Computed values

DFT-r2SCAN predicts that VHf$_2$ScC$_4$ (P2/m) has an a of 5.491 Å, a unit cell dimension b of 3.201 Å, a unit-cell edge length c of 5.548 Å, a mass per unit volume of 9.028 g/cc, a nearest-neighbor distance averaged over all atoms of 2.219 Å and a lattice angle β of the conventional cell of 109.2 deg. r2SCAN+D3(BJ) gives C6H4S4 (P21/c) (at 4.5 GPa) an a of 12.93 Å, a unit cell dimension b of 3.574 Å, a unit-cell edge length c of 17.10 Å, a mass per unit volume of 2.151 g/cc, a nearest-neighbor distance averaged over all atoms of 1.302 Å and a shortest bond length from C to its first coordination sphere of 1.076 Å.